Calculated properties

Compound, Space group, System, Theory, Remark, M_tot per cell [Bohr magnetons], Largest atomic spin magnetic moment [Bohr magnetons]
YInGeS4, P21, "chlorine substitutional on sulfur (Cl_S) (site 1 of 4), 1 in 16", TASK, -, 1, 0.220
BaCrSn2F8, P-1, "indium substitutional on tin (In_Sn), 1 in 6", LDA+U, -, 11, 3.680
BaIn2Te4, Cccm, "bismuth substitutional on tellurium (Bi_Te) (site 1 of 2), 1 in 16", r2SCAN, -, 1, 0.399
Na3VF6, P21/c, "Hg substituting for Na (7-fold site), 16.7% Hg", r2SCAN, -, 3, 1.307
Cd3ZnSe3Te, Pmm2, "neutral Cd vacancy (site 3 of 3), 32-atom cell", r2SCAN, "doubtful: the moment doesn't fit the electron count, so bands are partly filled on this k-mesh", 0.586, 0.056
Na3Cu2SbO6, C2/m, "Ag substituting for Cu, 1 in 6", r2SCAN, not the ground state, 4, 0.664
BaV2F6, P-31m, "neutral F vacancy, 27-atom cell", PBEsol, not the ground state, 19, 2.412
Ba3Cr2S6, R-3c, "neutral barium monovacancy (V_Ba), 44-atom cell", AM05, not the ground state, 22, 2.984